Calculated properties

| formula | symmetry | theory | remark | calculated electronic band gap [eV] |
|---|---|---|---|---|
| CsKSiTeSe2 | P-1 | r2SCAN+rVV10 | - | 1.58 |
| Rb3HoTm2O6 | C2/m | r2SCAN meta-GGA | 4f levels left out | 4.15 |
| Cs2HgF4 | I4/mmm | HSE06 hybrid DFT | - | 3.79 |
| PbLuF5 | C2/c | HSE06 hybrid DFT | - | 6.52 |